Simulation summary

## alpha-cristobalite SiO2 (101) surface carrying 4.9 × 10¹⁴ single silanols/cm², band of the symmetric In-C stretch of CH3 bonded to In (one mode per cell) at the reacting site after the step Hf-O-H* + InMe3 → Hf-O-InMe2* + CH4 (earlier: HfCl4 binds at O-H and loses Cl as HCl, then H2O replaces the grafted group's Cl with OH, releasing HCl (three times)), 1.6 nm² cell
rev-vdW-DF2 results
remark: such values missed their lab check in r2SCAN+rVV10; the product may have lower forms
harmonic wavenumber: 461 cm-1